Calculated properties

| formula | space group | theory | mean electron effective mass [electron masses] |
|---|---|---|---|
| trigonal CaZn₂As₂ | P-3m1 | DFT-r2SCAN | 0.19 |
| rock salt calcium selenide | Fm-3m | GLLB-SC | 0.40 |